First-principles data

crystal & space group & theory & static permittivity ε$_s$ in the screened Coulomb potential of a point charge \\
\hline
Al$_2$Ga$_7$O$_{15}$Sc & R$\bar{3}$ & r²SCAN & 13.9 \\
KLuO2 & R-3m & r²SCAN & 12.9 \\